DFT results

At the RPBE level, YRu2Si2 (space group I4/mmm) shows a density of states within about 0.2 eV of the Fermi level of 0.526 states/eV per atom. According to GGA-PBEsol, AsMn<sub>2</sub>SbO<sub>6</sub> (space group R3m) ((0001) biaxial strain, ε = +3%) has a density of states within about 0.2 eV of the Fermi level of 0.160 states/eV per atom, a spin polarisation near the Fermi level of 100 % and a largest spin moment on one atom of 3.735 μB. At the PBEsol+D3 level, AuCu<sub>2</sub>AsTe<sub>4</sub> (space group P-42m) shows a density of states within about 0.2 eV of the Fermi level of 0.570 states/eV per atom. At the optB88-vdW level, BaPd<sub>5</sub> (space group P6/mmm) shows a density of states within about 0.2 eV of the Fermi level of 0.876 states/eV per atom.